HSEsol predicts that BaGa2SnSe6 (P1) has a volume of 27.4 Å³/atom.
PBE with spin-orbit coupling, by independent particles and with the shift to HSE06's gap, where absorption reaches 1 per μm predicts that Tl$_2$Au$_4$Se$_3$ (Pmmn) (gap: HSE06, wavelength: 589, thickness: 500) has an absorption onset (α = 1 μm⁻¹) with SOC of 1.45 eV.